compound	symmetry	case	theory	density of states within about 0.4 eV of the Fermi energy [states/eV per atom]
orthorhombic Ni₅PtSi₃	No. 38	-	DFT (r2SCAN)	0.283
trigonal In₆PAs₃Sb₂	No. 156	In-site Hg (site 1 of 6), 16.7% Hg	PBE+D3(BJ)	0.500
cubic Si₄Ge₃C	No. 215	Si-site Al, 6.25% Al	rSCAN	0.142
Ge3Si2C	Imm2	-	GFN1-xTB (tight binding)	0.057